First-principles data

Q: What does rev-vdW-DF2 give for intermetallic PtNi3Cu3Al (R3m, rhombohedral) (remark: doubtful: it includes the strain energy of another functional's geometry)?
A: The formation energy is -0.16 eV/atom.

Task: estimate the optPBE-vdW result for the iron aluminum germanide FeAl6Ge2 (P-62m, hexagonal).
Answer: formation energy -0.12 eV/atom